Crystal & Space group & System & Functional & Result \\
\hline
InAlO3 & Cm & - & SevenNet-l3i5 (machine-learned potential) & θD from the mean sound velocity 455.3 K \\
Sc2GaN3 & Immm, No. 71 & neutral Ga antisite on the Sc site (GaSc), 30-atom cell, from the pure elements & PBE & energy of formation 3.84 eV \\